Computed values

When K2NaRhI4Br2 (space group C2/m, #12) is calculated with r2SCAN meta-GGA, the me* is 0.93 m0.